LDA run on rhombohedral ordered MgGe0.5Si0.5O3 (R3) finished: calculated VBM–CBM gap = 4.65 eV
r²SCAN run on AgAsO3 (C2/c), on the lattice of AgVO3 finished: calculated VBM–CBM gap = 0.60 eV